DFT results

| Compound | System | Functional | Shortest bond from adsorbate O to surface Pt [Å] |
|---|---|---|---|
| H₂O on θ = 0.25 ML O (fcc hollows, 2×2) on Pt(111) | molecularly adsorbed at 0.94 per nm² | rev-vdW-DF2 | 2.37 |